Calculated properties

Crystal	Space group	Case	Theory	Remark	Result
RhAl intermetallic	Pm$\bar{3}$m	In substituting for Rh	optB86b-vdW on r2SCAN geometries	not checked against measurements; may not be converged with the cell's size	solution energy of In relative to bulk In and bulk Rh 4.38 eV
hafnium carbide HfC	Fm$\bar{3}$m	Ag interstitial defect	PBEsol on r2SCAN geometries	not checked against measurements; it pushes an atom of C off its site	solution energy of Ag relative to bulk Ag 8.08 eV
NbAl3	I4/mmm	Ru on Nb's site, rich limits set by the pure elements or spontaneous vacancies, ignoring other compounds	RPBE on r2SCAN geometries	not checked against measurements	defect formation energy of dissolved Ru, Nb-rich chemical potentials, bulk Ru reference 0.55 eV; defect formation energy of dissolved Ru, Al-rich chemical potentials, bulk Ru reference -1.12 eV
amorphous MgSiO$_{3}$ with one added Ir atom	-	charge state 0, averaged over the lowest-energy site in each cell	r2SCAN+rVV10 on r2SCAN geometries	not checked against measurements; a learned potential made the glass; the glass settled further in some cells	solution energy referenced to bulk Ir 3.93 eV; solution energy referenced to the isolated Ir atom -3.65 eV